First-principles data

3C-silicon carbide (F-43m), fluorine substitutional on carbon (F_C), charge +3, no free-carrier scattering, 1e20 defects/cm³
functional: HSE06 (partly with r2SCAN force constants) + T-matrix and Boltzmann transport
remark: the same calculation in r2SCAN missed its lab check on dopants that give free carriers; the defect's scattering is probably a little low; rough, as a distortion around the defect is nearly unstable
reduction of the lattice thermal conductivity at 300 K: 58 %
added thermal resistivity at 300 K: 2.6 m K/kW